| compound | symmetry | case | functional | remark | result |
|---|---|---|---|---|---|
| wurtzite ZnS | - | nickel on the zinc site, 1-in-18 replacement | r2SCAN meta-GGA | - | net spin moment of the cell 1.999 μB; largest spin moment on one atom 1.369 μB |
| SrPbSe2 | P4/mmm | In substituting for Pb, 1 in 8 | r2SCAN meta-GGA | doubtful | net spin moment of the cell 0.500 μB; largest spin moment on one atom 0.135 μB |
| chalcopyrite CuGaSe₂ | - | tungsten on the gallium site, 1-in-8 replacement | r2SCAN meta-GGA | - | net spin moment of the cell 1 μB; largest spin moment on one atom 0.655 μB |
| CrCo₃ | Pm3̄m | niobium on the chromium site, 1-in-8 replacement | MS1 | doubtful | net spin moment of the cell 31.45 μB |
| B-Ta₂O₅ | - | molybdenum on the tantalum site, with 12.5% molybdenum | DFT (PBEsol) | - | net spin moment of the cell 0.999 μB; largest spin moment on one atom 0.689 μB |
| ScZnGaO₄ | R3m | nitrogen on the oxygen site (next to 3 Sc and 1 Zn), 1-in-16 replacement | r2SCAN meta-GGA | - | net spin moment of the cell 1 μB; largest spin moment on one atom 0.514 μB |
| Sr₂ScTaO₆ | C2/m | molybdenum on the tantalum site, 1-in-4 replacement | DFT (PBEsol) | - | net spin moment of the cell 1 μB; largest spin moment on one atom 0.510 μB |
| ordered PbS₀.₃₇₅Se₀.₁₂₅Te₀.₅ | R3̄m | neutral tellurium monovacancy (site 2 of 2), 32-atom host supercell | SCAN | - | net spin moment of the cell 0.000 μB; largest spin moment on one atom 0.000 μB |